Calculated properties

rev-vdW-DF2 gives Al(C₂H₅)Br₂* → Al(C₂H₅)Br* + Br* on the Al-terminated Al₃Ti(110) surface a transition-state Al–Br bond length for the bond being broken of 3.24 Å, a transition-state imaginary-mode wavenumber with immobile slab atoms, sign dropped of 35 cm-1, a net QTAIM charge on the adsorbate in the transition state of -1.21 e and a ΔZPE‡ (forward) of -0.01 eV.